Simulation summary

- CLi₂N₂ in R3̄m: DFT-HSE06 theoretical least direct gap 5.56 eV
- IrP₂ in P2₁/c: DFT-HSE06 theoretical least direct gap 2.12 eV